Simulation summary

At the hybrid DFT (HSE06) level, V7Cr (I4/mmm) (+3% biaxial strain in the (001) plane, other dimensions held) shows a calculated band gap of 0.00 eV.
According to mBEEF, Ba₃Sr (Pmm2, orthorhombic) has a volume of 65.6 Å³ per atom.